Calculated properties

Task: estimate the r2SCAN result for ruthenium in an interstitial position in sapphire (Al$_{2}$O$_{3}$) (total spin moment of 1 μB in the +3 charge state and 0 μB in the +2 charge state, with a metastable structure in the +3 charge state) (remark: such values missed their lab check).
Answer: relaxation energy (charge +3, from the geometry of charge +2) 1.03 eV, Huang Rhys factor (charge +3, from the geometry of charge +2) 12, effective phonon energy (charge +3, along the +3/+2 configuration coordinate) 78 meV, relaxation energy (charge +2, from the geometry of charge +3) 1.06 eV, Huang Rhys factor (charge +2, from the geometry of charge +3) 12 and effective phonon energy (charge +2, along the +3/+2 configuration coordinate) 79 meV

Task: estimate the harmonic transition-state theory on RPBE//rev-vdW-DF2 result for the reaction COOH* → CO2* + H* on Si-terminated hexagonal MoSi2(10-11).
Answer: log10 of the backward rate constant in s⁻¹ (300 °C, per site at unit coverages) 5.1

Task: estimate the PBEsol result for the band of the Si-H stretch of SiH bonded to two Cl and O (one mode per cell) at the reacting site after the step O-H* + SiHCl3 → O-SiHCl2* + HCl on OH-terminated amorphous SiO$_{2}$ (4.1 OH nm⁻²) (cell area 1.5 nm²) (remark: such values missed their lab check in r2SCAN+rVV10; one small patch, and a learned potential made the glass; the product may have lower forms).
Answer: harmonic wavenumber 2247 cm-1

Q: What does ωB97M-V//ωB97X-D3(BJ) give for gaseous WOCl⁺ (triplet, cation of: chlorooxotungsten) (remark: the singlet is spin-contaminated, so the true gap is probably about twice this)?
A: The electronic energy of the singlet relative to the triplet is 0.28 eV.

Task: estimate the ωB97X-D3(BJ) result for gaseous TaCl5(PMe3) (name: pentachloro(trimethylphosphine)tantalum).
Answer: shortest Ta-Cl distance (center to ligand) 2.291 Å, longest Ta-Cl distance (center to ligand) 2.342 Å, Ta-P distance 2.656 Å, smallest Cl-Ta-Cl angle 88 degrees, largest Cl-Ta-Cl angle 165 degrees and smallest Cl-Ta-P angle 79 degrees

Q: What does HSE06 on r2SCAN geometries give for an O atom (bonded to 1 Ga and 3 Zn; to 2 In, 1 Ga and 1 Zn without the defect; 3.64 Å from the defect) at an O vacancy holding one H (charge +1; as H on metal; the missing O was bonded to 1 Ga and 2 Zn; nearest metals Zn at 1.9 Å, Zn at 2.1 Å, Ga at 2.1 Å, Zn at 2.8 Å and In at 3.3 Å) in amorphous InGaZnO4 (remark: such values missed their lab check; a learned potential made the glass; includes a lasting rearrangement of the glass; the sign means little, as η is near 1)?
A: The quadrupole coupling C_Q of ¹⁷O is -3.02 MHz.

Task: estimate the HISS result for a carbon dopant on an oxygen site in monoclinic HfO$_{2}$ (3-fold Hf-coordinated O site, mean distance 2.08 Å, total magnetic moment 0 μB for q = +4 and 1 μB for q = +3, metastable configuration for q = +4) (remark: it has rearranged away from the named sites; such values missed their lab check).
Answer: relaxation energy (charge +4, from the geometry of charge +3) 1.50 eV, Huang Rhys factor (charge +4, from the geometry of charge +3) 40, effective phonon energy (charge +4, along the +4/+3 configuration coordinate) 33 meV, relaxation energy (charge +3, from the geometry of charge +4) 1.50 eV, Huang Rhys factor (charge +3, from the geometry of charge +4) 40 and effective phonon energy (charge +3, along the +4/+3 configuration coordinate) 33 meV

Q: What does RPBE//rev-vdW-DF2 give for CH$_{3}$C(CH$_{2}$)NC(CH$_{3}$)NCCH$_{3}$ on Ni-terminated δ-Ni$_{2}$Si(100), indexed with b < a < c (remark: the same calculation in rev-vdW-DF2 missed its lab check)?
A: The formation energy (against CH4(g), NH3(g) and H2(g)) is 9.45 eV.

Q: What does PBEsol ΔSCF on r2SCAN+rVV10 geometries give for an O atom (in CO2; bonded to C, and to Si of the surface) of reacted CO2 (inserted into a surface Si-Si bond) on Si(100)-(2×1) with every dimer capped by one OH and one H, the OH groups aligned on one side of the row (at a coverage of 0.85/nm²) (remark: other products may be lower)?
A: The core-level O 1s binding energy (from the vacuum level of the adsorbate-free surface, calibrated to one measured line) is 536.63 eV.

Task: estimate the scalar-relativistic r2SCAN result for the carbon–silver neutral-atom pair in isolation (lowest state found, impact parameter b = 0, vs. E$_{cm}$) (remark: not checked against measurements).
Answer: distance of closest approach (at 1000 eV) 0.4127 Å and distance of closest approach (at 3000 eV) 0.2656 Å

Q: What does r2SCAN ΔSCF on r2SCAN+rVV10 geometries give for a C atom (bonded to 2 H and 2 C) of intact adsorbed (2,4-dimethylpentadienyl)(ethylcyclopentadienyl)ruthenium on bare Mo(110) (coverage 0.89 per nm²) (remark: not checked against measurements; partly dissociated, with a bond stretched by over 18%)?
A: The initial-state part of the C 1s shift (relative to C bonded to 2 H and 2 C in gaseous Ru(EtCp)(dmpd), after adding the adsorbate-free surface's work function) is 1.39 eV.

Task: estimate the r2SCAN+rVV10 result for one H2 molecule in organosilicate glass (SiCOH) with CH2 as a quarter of its bridges (modelled as Si32C16O48H32) (at one cell's lowest site, centred 2.55 Å from the nearest atom of the undisturbed glass, closest contact H to H 2.56 Å) (remark: not checked against measurements; the glass is a bond-switching model).
Answer: solution energy (from the free gas, negative if bound) -0.12 eV and zero-point correction to the solution energy 0.06 eV

Q: What does HSE06 on r2SCAN+rVV10 geometries give for wurtzite AlN doped with 16.7% Sc on the cation sites ((0001) layer, +3% biaxial strain, one quasi-random Al$_{40}$Sc$_{8}$N$_{48}$ structure, lowest polarization-inversion path found with no constraint on the path, 48 formula units)?
A: The computed band gap (at the transition state) is 4.15 eV.

Q: What does transition-state theory on rev-vdW-DF2//r2SCAN+rVV10 give for the reaction CoCp(CO)2 → Co(C5H5)(CO)* + CO* (CoCp(CO)2 = dicarbonyl(cyclopentadienyl)cobalt) at a full inhibitor layer of (dimethylamino)trimethylsilane (bound by SiMe3(NMe2) → SiC5H14N* + ½ H2; 1.9 per nm²) on bare ruthenium(0001) (1.57 nm² surface unit cell, gas-phase pressure of 10 Pa) (remark: not checked against measurements; from a constrained structure, not a true saddle; the inhibitors move aside, over an unknown barrier; the top may be a constrained point on the way into the layer; with estimated vibrations)?
A: The log10 of the net rate per site in s⁻¹, ignoring competing reactions (150 °C) is -10.2, the log10 of the net rate per site in s⁻¹, ignoring competing reactions (250 °C) is -8.5 and the log10 of the net rate per site in s⁻¹, ignoring competing reactions (350 °C) is -7.3.

Task: estimate the r2SCAN result for the inclusion of four hexagonally stacked layers on (111) in BN (space group F$\bar{4}$3m) (for the pair of interfaces, repeat distance 52 Å) (remark: not checked against measurements; a shift away from the gap comes only from the repetition).
Answer: computed band gap narrowing 0.051 eV, valence band edge relative to the perfect crystal's 0.084 eV and conduction band edge relative to the perfect crystal's 0.033 eV

Task: estimate the LC-ωPBE-D3(BJ)/SMD//B3LYP-D4 result for H$_{2}$O$_{2}$ + GeHF$_{2}$(SiH$_{3}$) → H$_{2}$O + GeHF$_{2}$(OSiH$_{3}$) (in water) (pure water as a continuum only, non-dissociated solutes at 1 mol/L) (remark: checked against only a few measurements).
Answer: Gibbs energy of reaction at 25 °C -436.9 kJ/mol